First-principles data

crystal & space group & case & functional & result \\
\hline
CaMgSn2O6 & R3 & - & r2SCAN meta-GGA & density 5.40 g/cm³; energy above competing phases 25 meV/atom; cohesive energy 5.12 eV/atom \\
rhombohedral ordered Hf$_{0.5}$Zr$_{0.5}$N & R$\bar{3}$m & spin-orbit: if heavy & derived from Eliashberg theory (on r2SCAN's linear response, with PBEsol's spin-orbit correction) & thermodynamic critical field at 0 K 139 mT \\